First-principles data

We ran harmonic transition-state theory on r2SCAN+rVV10//rev-vdW-DF2 on NH₂* → NH* + H* on Ru(0001) precovered with 9.8 × 10¹⁴ NH cm⁻² (A = 1.02 nm²) (remark: the same calculation in rev-vdW-DF2 missed its lab check on clean surfaces' barriers; the layer rearranges into a higher form than its reference, and a lower one may exist; the barrier may be too high, as the path starts above the reactants' lowest state) and found that its log₁₀ of the forward rate constant kf (s⁻¹) at 200 °C is 2.4, its log₁₀ of the forward rate constant kf (s⁻¹) at 300 °C is 4.3 and its log₁₀ of the forward rate constant kf (s⁻¹) at 400 °C is 5.6.
We ran harmonic transition-state theory on optB88-vdW//rev-vdW-DF2 on the elementary step N₂* → 2N* on Mo(110) in the presence of 12.5 NH* per nm² (A = 1.12 nm²) (remark: the same calculation in rev-vdW-DF2 missed its lab check on clean surfaces' barriers; the layer rearranges into a higher form than its reference, and a lower one may exist) and found that its log₁₀ of the forward rate constant kf (s⁻¹) at 200 °C is -0.6, its log₁₀ of the forward rate constant kf (s⁻¹) at 300 °C is 1.6, its log₁₀ of the forward rate constant kf (s⁻¹) at 400 °C is 3.2, its log10(k_rev/s⁻¹) at 300 °C, per site at unit coverages is -12.0 and its log10 of the reactive uptake coefficient at 300 °C, excluding site blocking by the layer is -9.3.
When the reaction Rh(CF3C(O)CC(CF3)O)* → Rh* + CF3C(O)CC(CF3)O* on Rh(111) is calculated with harmonic transition-state theory on rev-vdW-DF2 (remark: this method missed its lab check on barriers), the log₁₀ of the forward rate constant kf (s⁻¹) at 200 °C is 7.4, the log₁₀ of the forward rate constant kf (s⁻¹) at 300 °C is 8.5, the log₁₀ of the forward rate constant kf (s⁻¹) at 400 °C is 9.2 and the log10(k_rev/s⁻¹) at 300 °C, per site at unit coverages is 11.3.
When the surface reaction IrCl₃(ads) + BH₂(ads) → IrCl₂(ads) + BH₂Cl(ads) on Ir(111) is calculated with harmonic transition-state theory on r2SCAN+rVV10//rev-vdW-DF2 (remark: the same calculation in rev-vdW-DF2 missed its lab check on barriers; only an estimate, as no saddle converged; further bonds break past the saddle), the log10 k_fwd (s⁻¹ per site, unit coverages) at 200 °C is 5.7, the log10 k_fwd (s⁻¹ per site, unit coverages) at 300 °C is 7.0 and the log10 k_fwd (s⁻¹ per site, unit coverages) at 400 °C is 7.9.